Y₃SeP₂ in Immm; PBEsol; calculated energy band gap: 0.0 eV
Cu₃Ir₄Ga₂ in P3̄m1; PBEsol; calculated energy band gap: 0.0 eV
Mg3Zn3S4Se2 in P4mm; HSE06; calculated energy band gap: 1.3 eV
Ba₂ScVO₆ in Fm3̄m; mBJ; calculated energy band gap: 2.2 eV